DFT results

A neutral magnesium-on-indium antisite in InPd3Mg4 in P4/mmm (32 atoms per supercell, pure elements as reference) was studied in PBEsol, where its E_f equals 0.21 eV.

Within PBEsol, TlSe-type InGaSe2 in I4/mcm is found to have a volume per atom of 24.5 A^3/atom.

Within HSE06, a neutral nitrogen monovacancy (next to 3 Al) in Al2GaYN4 in Pm (32 atoms per supercell, pure elements as reference) is found to have an E_f of 4.56 eV.

Within PBEsol, CuNi3Fe2 in P4/mmm is found to have an electronic density of states near the Fermi level (within about 0.4 eV) of 0.921 states/eV per atom, a spin polarization around the Fermi energy of -28.00 % and a largest atomic spin magnetic moment of 2.517 Bohr magnetons.

A neutral gold monovacancy in AgAuK2O4 in Amm2 (32 atoms per supercell, pure elements as reference) was studied in r2SCAN, where its E_f equals 4.60 eV.

A neutral Ag vacancy in LaAgGa6 in P4/mmm (32-atom cell) was studied in HSE06, where its electronic density of states near the Fermi level (within about 0.4 eV) equals 0.233 states/eV per atom.

a (010)-oriented InMoO4 surface in Cmmm (13.6 Å thick film) was studied in GAM, where its net spin moment equals 0.17 μB/atom.

A neutral Zn vacancy (site 1 of 2) in TaPd5Zn4 in P4/mmm (40-atom cell, from the pure elements) was studied in r2SCAN, where its E_f equals 1.53 eV.

Zr6IrTe2 in P31m was studied in LDA, where its electronic density of states near the Fermi level (within about 0.4 eV) equals 0.736 states/eV per atom.

Within PBEsol, AuPdCa2 in P21/m is found to have a lowest optical-branch frequency at the BZ center (negative for an imaginary mode) of 50.07 cm^-1.

Within GAM, a neutral magnesium monovacancy (14-fold site) in Cu6Mg6Ca in P6/mmm (39 atoms per supercell, pure elements as reference) (remark: doubtful: it includes the strain energy of another functional's geometry) is found to have an E_f of 2.58 eV.

The (10-11) surface of Co2Al3 in R-3m (4.7 Å film) was studied in LDA (remark: doubtful), where its spin polarization around the Fermi energy equals -33.40 %.

A neutral native aluminum interstitial in Sn2AlY in P4/mmm (supercell of 32 atoms) was studied in r2SCAN, where its electronic density of states near the Fermi level (within about 0.4 eV) equals 0.395 states/eV per atom.

Within r2SCAN+SOC, a (110)-oriented AuPdYMg surface in F-43m (7.2 Å thick film) is found to have an electronic density of states near the Fermi level (within about 0.2 eV) of 0.593 states/eV per atom.

Within LDA, a (11-20)-oriented GaB2P2Sb surface in P3m1 (7.2 Å thick film) (remark: doubtful: it includes the strain energy of another functional's geometry) is found to have an E_surf of 0.98 J m⁻².

Within HSE06, a lead-on-indium substitution (site 1 of 4) in Ga4In4P7As in Cm (1 of 12 replaced) is found to have a calculated largest eigenvalue gap in the neighborhood of the Fermi level of 1.160 eV and a calculated ε(lowest unoccupied) − ε(highest occupied) of 0.000 eV.